DFT results

PW91 run on Ni4GeSi3 (Pm, monoclinic), -3% biaxial strain in the (001) plane, other dimensions held finished: density of states within about 0.2 eV of the Fermi energy = 0.277 states/eV per atom
r2SCAN run on AlIn5N6 (P-4m2, tetragonal), +0.75% biaxial strain in the (001) plane finished: cell volume per atom = 14.7 A^3/atom